Computed values

PBEsol gives the (11-20) facet of LaNa3Cl6 [R-3, rhombohedral] (3.5 Å film) an ionization potential of 7.10 eV.
HSE06 gives the (110) facet of BeSr3N2O [P4/mmm, tetragonal] (5.3 Å film) an ionization potential of 3.15 eV.
SG4 predicts that the (100) facet of Pb3S2Se [Immm, orthorhombic] (8.4 Å film) has an ionization potential of 4.48 eV.
r2SCAN predicts that the (100) facet of TlAgI2 [I4/mcm, tetragonal] (4.1 Å film) has an ionization potential of 5.86 eV.
PBE0@PBE predicts that the (11-20) facet of Zn2CdSe3 [P3m1, trigonal] (4.1 Å film) has an ionization potential of 6.87 eV.
OFR2 predicts that the (100) facet of Ga3N2P [C2, monoclinic] (10.1 Å film) has an ionization potential of 5.52 eV.
PBEsol+D3(BJ) gives the (11-20) surface of InAlO3 [R3c] (7.7 Å film) an ionization potential of 6.59 eV.
r2SCAN gives the (11-20) surface of TlCrVI6 [P312] (14.2 Å film) an ionization potential of 5.26 eV.
SOGGA predicts that a (110) surface slab of K4RbF5 (about 11 Å thick ({321} on the underlying cubic axes)) has an ionization potential of 5.27 eV.
HSEsol gives a freestanding sheet of scandium thiophosphate an ionization potential of 7.21 eV.
HISS+SOC predicts that the (100) facet of BaLi2GeO4 [I-42m, tetragonal] (13.4 Å film) has an ionization potential of 7.52 eV.
HSE06 gives a freestanding sheet of SrGe2As2 [R-3m, rhombohedral] (1 layer) an ionization potential of 4.65 eV.